InScYN3 (P3m1), (11-20)-oriented surface, 10.1 Å thick by PET-OMAD-S (machine-learned potential) -> surface formation energy 2.05 J m⁻²